Computed values

NdMoReO8 (P21/c) by DFT-r2SCAN => heat of formation -2.44 eV per atom
Sr4N2HI (R-3m, No. 166) by DFT-r2SCAN => heat of formation -1.02 eV per atom
Sm2NdK3Se6 (C2/m, No. 12) by r2SCAN+rVV10 => heat of formation -2.04 eV per atom
Pd3CrH (Pm-3m, No. 221) by DFT-r2SCAN => heat of formation -0.15 eV per atom